DFT results

At the BLYP level, SrAu2As2 (I4/mmm) (lattice parameters set to SrPd2As2 values) shows an average DOS within approximately ±0.2 eV of the Fermi level of 0.369 states/eV per atom.
At the r²SCAN level, Cs2SeSO5 (P1) shows a heat of formation of -1.50 eV atom⁻¹.
According to AM05, LiZnGe (F-43m) (remark: without LO-TO splitting) has a highest Γ-point phonon frequency of 449 1/cm.
At the GGA-PBEsol level, WSiC2 (P63mc) shows a heat of formation of 0.30 eV atom⁻¹.
At the HISS level, TiAl3 (Pm-3m) (P = 12 GPa) shows a calculated bandgap of 0.00 eV. When TiAl3 (phase not stated) at ambient pressure is measured, the band gap is 0 eV (metallic, no gap).
At the r²SCAN level, LiLuS2 (P-3m1) shows a calculated direct band gap of 3.101 eV.
At the DD-r2SCANH level, MgY2O4 (Fd-3m) shows a calculated bandgap of 6.93 eV.
At the RS-DDH level, Na3Sr3AsSb2 (P-62m) (on the lattice of Na3Ba3AsSb2) shows a calculated direct band gap of 1.317 eV.
At the r²SCAN level, SrAu2Si2 (I4/mmm) (remark: doubtful; without LO-TO splitting) shows a highest Γ-point phonon frequency of 375 1/cm.
At the r²SCAN level, RbCsMgBr4 (I4mm) shows an ε_s of 7.5.
According to GGA-PBEsol, Ge5S3Se2 (Immm) has a D_calc of 5.121 g/cm^3, an average nearest-neighbor distance of 2.684 Å, an a-axis length of 3.836 Å, a unit-cell edge length b of 5.438 Å, a lattice parameter c of 19.19 Å and an average of the 6 shortest interatomic distances from the Ge site of 2.716 Å.
At the GGA-PBEsol level, PdAuO2 (R-3m) shows an average DOS within approximately ±0.2 eV of the Fermi level of 0.605 states/eV per atom, an average band velocity magnitude at E_F of 3.793 10⁵ m/s, an orientationally averaged unscreened plasma frequency of 4.564 eV, a bare in-plane plasma frequency ω_p,ab of 5.073 eV, an unscreened plasma frequency along c of 3.320 eV and a direction-averaged ρλ of 11.51 10⁻¹⁶ Ω m².
At the GGA-PBEsol level, BaPd2P2 (P4/mmm) (lattice parameters set to CaPd2P2 values) shows a basal-plane ρ_e-ph at 300 K of 35.05 μΩ·cm, a 300 K lattice-scattering resistivity along c of 30.43 μΩ·cm, an electron-phonon coupling strength λ of 1.075 and a 300 K electron mean free path of 10.51 nm.
At the PBEsol+DMFT level, RhAl (P4/mmm) (on the lattice of AgAl) shows a largest paramagnetic-state d-shell local moment at long times of 0.083 μ_B, a largest instantaneous d-shell moment m_inst of 1.202 μ_B and a quasiparticle mass enhancement of 1.173.
At the r²SCAN level, TiRh2Al (Fm-3m) shows a D_calc of 8.308 g/cm^3, an average nearest-neighbor distance of 2.631 Å, an a-axis length of 6.077 Å and an average of the 8 shortest interatomic distances from the Rh site of 2.631 Å.
According to HSE, PbCdSn2Se4 (C2/m) has a calculated direct band gap of 0.999 eV.
At the DFT-LDA level, NbZr3C4 (Pmmm) shows an average DOS within approximately ±0.2 eV of the Fermi level of 0.244 states/eV per atom.
At the HSE level, CaCo2Ge2 (I4/mmm) shows an average DOS within approximately ±0.2 eV of the Fermi level of 0.215 states/eV per atom.
According to PET-OMat-S (machine-learned potential), Pt3Sn2S2 (R-3m) (remark: without LO-TO splitting) has a highest Γ-point phonon frequency of 379 1/cm.
According to GAM, Sc2InAl3N6 (P-3m1) has a volume per atom of 10.3 Å³/atom.
According to rMS-RPBEl, Sn2Si3 (Imm2) (P = 6 GPa) has an average DOS within approximately ±0.2 eV of the Fermi level of 0.068 states/eV per atom.
According to GGA-PBEsol, MgScZnNi (F-43m) has an elastic stiffness constant C44 of 60.86 GPa, an orientationally averaged unscreened plasma frequency of 5.420 eV, a direction-averaged ρλ of 9.141 10⁻¹⁶ Ω m², a ν (Hill average) of 0.295, a polycrystalline longitudinal sound velocity of 5.372 km s⁻¹ and a polycrystalline shear wave velocity of 2.895 km s⁻¹.
According to OFR2, WTaGe2Si2 (Amm2) has an average DOS within approximately ±0.2 eV of the Fermi level of 0.252 states/eV per atom.
According to vdW-DF-cx, RuAl3 (P-3m1) (remark: doubtful) has an average band velocity magnitude at E_F of 5.541 10⁵ m/s.